Calculations on ZrAg$_2$ (space group I4/mmm, No. 139) (constrained to the YAg$_2$ lattice) with optB88-vdW yield a D(E) averaged from about 0.2 eV below to about 0.2 eV above E$_F$ of 0.657 states/eV per atom and an average band velocity magnitude at E$_F$ of 2.072 10⁵ m/s.
With optB86b-vdW, we obtain for BaAuGaSn$_2$ (space group I4mm, No. 107) a D(E) averaged from about 0.2 eV below to about 0.2 eV above E$_F$ of 0.342 states/eV per atom.
With DFT-PBEsol, we obtain for Ca$_2$BiSb$_2$ (space group Immm, No. 71) (biaxially strained by +2.4% in the (100) plane, cell otherwise fixed) a D(E) averaged from about 0.2 eV below to about 0.2 eV above E$_F$ of 0.439 states/eV per atom, an energy difference ΔE with respect to the unstrained lattice of 9.840 meV per atom and a half-trace of the in-plane stress tensor (compression negative) of 2.093 GPa.
Calculations on LaO$_2$ (space group P-1, No. 2) with mTASK yield a D(E) averaged from about 0.2 eV below to about 0.2 eV above E$_F$ of 0.751 states/eV per atom.
Calculations on NbRh5 (space group Cmmm) (+2.4% biaxial strain in the (001) plane) with MS1 yield a D(E) averaged from about 0.2 eV below to about 0.2 eV above E$_F$ of 0.744 states/eV per atom.
With hybrid DFT (HSE06), we obtain for CaAuB (space group P-6m2, No. 187) a D(E) averaged from about 0.2 eV below to about 0.2 eV above E$_F$ of 0.514 states/eV per atom.
With hybrid DFT (HSE06), we obtain for CoCN2 (space group P63/mmc) (-1% biaxial strain in the (0001) plane) a D(E) averaged from about 0.2 eV below to about 0.2 eV above E$_F$ of 0.259 states/eV per atom, an energy difference ΔE with respect to the unstrained lattice of 1.435 meV per atom and a half-trace of the in-plane stress tensor (compression negative) of -2.742 GPa.
Calculations on antiperovskite Ni$_3$ZnC ((001)-plane biaxial strain: +0.8%) with hybrid DFT (HSE06) yield a D(E) averaged from about 0.2 eV below to about 0.2 eV above E$_F$ of 0.595 states/eV per atom, an energy difference ΔE with respect to the unstrained lattice of 1.649 meV per atom and a half-trace of the in-plane stress tensor (compression negative) of 2.943 GPa.
Calculations on Ta$_2$NbIr (space group Fm-3m, No. 225) with DFT (LDA) yield a D(E) averaged from about 0.2 eV below to about 0.2 eV above E$_F$ of 0.448 states/eV per atom and an average band velocity magnitude at E$_F$ of 3.696 10⁵ m/s.
Calculations on HfPdIn (space group Cmcm, No. 63) with AM05 yield a D(E) averaged from about 0.2 eV below to about 0.2 eV above E$_F$ of 0.584 states/eV per atom.
Calculations on ordered Si$_{0.5}$Sn$_{0.5}$ (space group R-3m, No. 166) (under uniaxial strain of -0.5% in the [0001] direction) with LAK yield a D(E) averaged from about 0.2 eV below to about 0.2 eV above E$_F$ of 0.146 states/eV per atom.
Calculations on L21 TiFe$_2$Al with DFT (r2SCAN) yield a D(E) averaged from about 0.2 eV below to about 0.2 eV above E$_F$ of 0.779 states/eV per atom, an average band velocity magnitude at E$_F$ of 2.150 10⁵ m/s, a spin polarization near the Fermi level of -91.17 % and a highest spin moment of any atom of 0.784 μ_B.
Calculations on CoGe$_2$Al$_6$ (space group P-62m, No. 189) with DFT-PBEsol yield a D(E) averaged from about 0.2 eV below to about 0.2 eV above E$_F$ of 0.223 states/eV per atom, a G$_{VRH}$ of 62.03 GPa, a Young's modulus E in the Hill approximation of 153.0 GPa, a C11 of 198.4 GPa, a C12 of 68.18 GPa and a C13 of 38.32 GPa.
Calculations on LuCuGe (space group P6$_3$/mmc, No. 194) with BEEF-vdW yield a D(E) averaged from about 0.2 eV below to about 0.2 eV above E$_F$ of 0.260 states/eV per atom.
Calculations on TaW3 (space group Cmcm) with hybrid DFT (HSE06) yield a D(E) averaged from about 0.2 eV below to about 0.2 eV above E$_F$ of 0.264 states/eV per atom.
With DFT-PBEsol, we obtain for CaLa$_2$GeN (space group P4/mmm, No. 123) (constrained to the CaLa$_2$SnN lattice) a D(E) averaged from about 0.2 eV below to about 0.2 eV above E$_F$ of 0.483 states/eV per atom.
With hybrid DFT (HSE06), we obtain for FeCo$_2$NiN (space group P4/mmm, No. 123) a D(E) averaged from about 0.2 eV below to about 0.2 eV above E$_F$ of 0.153 states/eV per atom, a spin polarization near the Fermi level of -53.92 %, a G$_{VRH}$ of 80.26 GPa, a Young's modulus E in the Hill approximation of 209.9 GPa, a C11 of 356.9 GPa and a C12 of 131.5 GPa.
With EV93, we obtain for PrRhSi (space group P4/nmm, No. 129) a D(E) averaged from about 0.2 eV below to about 0.2 eV above E$_F$ of 3.598 states/eV per atom, a spin polarization near the Fermi level of 82.74 % and a highest spin moment of any atom of 2.046 μ_B.
Calculations on NiCoO2 (space group R-3m) (+2.4% biaxial strain in the (0001) plane) with optB88-vdW yield a D(E) averaged from about 0.2 eV below to about 0.2 eV above E$_F$ of 0.400 states/eV per atom, an average band velocity magnitude at E$_F$ of 2.367 10⁵ m/s, an energy difference ΔE with respect to the unstrained lattice of 10.02 meV per atom and a half-trace of the in-plane stress tensor (compression negative) of 6.920 GPa.
With DFT-PBEsol, we obtain for Ta$_5$V (space group Cmmm, No. 65) ((010)-plane biaxial strain: +2.25%) a D(E) averaged from about 0.2 eV below to about 0.2 eV above E$_F$ of 1.492 states/eV per atom, an energy difference ΔE with respect to the unstrained lattice of 12.95 meV per atom and a half-trace of the in-plane stress tensor (compression negative) of 5.122 GPa.
With DFT (r2SCAN), we obtain for Y3SnC (space group Pm-3m) a D(E) averaged from about 0.2 eV below to about 0.2 eV above E$_F$ of 0.414 states/eV per atom.
With AM05, we obtain for ordered ZnGa$_{0.5}$Al$_{0.5}$ (space group C2/m, No. 12) (at a pressure of 4 GPa) a D(E) averaged from about 0.2 eV below to about 0.2 eV above E$_F$ of 0.297 states/eV per atom and an average band velocity magnitude at E$_F$ of 13.65 10⁵ m/s.
With SG4, we obtain for SrCu$_2$Sn$_2$ (space group C2/m, No. 12) a D(E) averaged from about 0.2 eV below to about 0.2 eV above E$_F$ of 0.394 states/eV per atom.
Calculations on TiV$_5$Sb$_2$ (space group P-4m2, No. 115) with optB86b-vdW yield a D(E) averaged from about 0.2 eV below to about 0.2 eV above E$_F$ of 1.165 states/eV per atom.